1. Mg3IrNi2In3 (P-62m): MACE-MPA-0 (machine-learned potential) (remark: without LO-TO splitting) highest phonon wavenumber at q = 0 (without LO–TO splitting) 288 cm^-1